Calculated properties

Formula  System  Method  Remark  Infrared intensity (per cell, summed over both in-plane directions) [km/mol]
alpha-cristobalite SiO₂ (101) surface carrying 4.9 × 10¹⁴ single silanols/cm²  band of the symmetric Mo-Cl stretch of Cl bonded to Mo (mixed with the skeletal bend at Mo bonded to two Cl, N and two O; one mode per cell) at the reacting site after the step O-MoOCl3* + NH3 → O-MoOCl2(NH2)* + HCl (earlier: MoOCl4 binds at O-H and loses Cl as HCl), computational cell 1.6 nm² in area  DFT (PBEsol)  not checked against measurements; the product may have lower forms; less sure, as it couples to atoms that were held; rough, from few k-points  110